Simulation summary

When hydrogen at an interstitial site (H(i)) in Ag2Ga2TeSe3 (C2) is calculated with HSE, the E(+/-) - E_VBM is 1.13 eV and the E_CBM - E(+/-) is 0.23 eV.
When a selenium vacancy (V(Se)) in Mg2SeS (P3m1) is calculated with r²SCAN with HSE06 band edges, the E(2+/+) - E_VBM is 1.95 eV, the E_CBM - E(2+/+) is 1.91 eV, the E(+/0) - E_VBM is 2.19 eV and the E_CBM - E(+/0) is 1.67 eV.
When the B1 strontium telluride (210) surface (top layer a half-occupied layer of SrTe, then SrTe, from the bulk band edges) is calculated with r²SCAN+rVV10, the ionization potential (IP) is 4.72 eV.
When cobalt at the scandium position (Co(Sc)) in scandium vanadate (Cmcm) is calculated with r²SCAN with HSE06 band edges (remark: further charges may be stable), the unpaired electron count at charge +2 is 2, the unpaired electron count at charge +1 is 1, the unpaired electron count at charge 0 is 0.00 and the unpaired electron count at charge -1 is 3.
We ran r²SCAN on Sb migration by the interstitial mechanism in BAs (F-43m) (zinc-blende, charge +1) and found that its barrier to long-range migration in three dimensions is 3.23 eV.
We ran r²SCAN with HSE06 band edges on chlorine at an interstitial site (Cl(i)) in 4H-silicon carbide (P63mc) and found that its unpaired electron count at charge +1 is 0.00 and its unpaired electron count at charge 0 is 1.
We ran r²SCAN+rVV10 on the rock-salt lanthanum monotelluride (111) surface (Fm-3m) (top layer a half-occupied layer of Te, then La) and found that its specific surface energy is 1.07 J m-2.
When the Rb2NbF6 (10-10) surface (P-3m1) (top layer RbF, then 2 F) is calculated with r²SCAN, the outward relaxation of surface F atoms relative to the slab center is -0.03 angstrom and the outward relaxation of surface Rb atoms relative to the slab center is -0.26 angstrom.